Computed values

Within r2SCAN+rVV10, a neutral Sb atom on N's site in clean In-adatom InN(0001)-(2×2) surface (1.30 nm² surface cell) is found to have a Sb Bader charge, sixth atomic layer of -0.77 e.